clean monoclinic HfO₂(001) slab, B atom (in BF2; bonded to 2 F, and to 2 O of the surface) of reacted BF3 (split into BF2 (on Hf and O) and F (on Hf)), adsorption density 0.95 nm⁻² by PBEsol ΔSCF on r2SCAN+rVV10 geometries (remark: its lab check passed, but had no case like this; the surface is metastable, as it has a lower form; other products may be lower) -> BE(B 1s) relative to E_vac of the surface prior to adsorption (single-line experimental calibration) 199.15 eV
clean AlN(10-10), B atom (in BF2; bonded to 2 F, and to N of the surface) of reacted BF3 (split into BF2 (on Al and N) and F (on Al)), adsorption density 1.08 nm⁻² by r2SCAN ΔSCF on r2SCAN+rVV10 geometries (remark: its lab check passed, but had no case like this; other products may be lower; less sure, as electrons probably drifted into a level that the hole pulls down) -> BE(B 1s) relative to E_vac of the surface prior to adsorption (single-line experimental calibration) 199.16 eV
(0001)-oriented β-Si₃N₄ with surface concentrations of 6.0 × 10¹⁴ OH/cm² and 6.0 × 10¹⁴ NH/cm², B atom (bonded to 3 Cl, and to O of the surface) of intact adsorbed BCl3, adsorption density 0.67 nm⁻² by PBEsol ΔSCF on r2SCAN+rVV10 geometries (remark: its lab check passed, but had no case like this; the surface is metastable, as it has a lower form; a bond of the surface opens) -> BE(B 1s) relative to E_vac of the surface prior to adsorption (single-line experimental calibration) 198.12 eV
clean NiSi(010) (Pnma setting, b the shortest axis), B atom (bonded to 3 H, and to Si and 2 Ni of the surface) of intact adsorbed BH3, adsorption density 0.89 nm⁻² by r2SCAN ΔSCF on r2SCAN+rVV10 geometries (remark: its lab check passed, but had no case like this; the thin slab distorts; the surface is metastable, as it has a lower form) -> binding energy of the B 1s photoemission line (zero at the Fermi level, calibrated using one measured line) 188.66 eV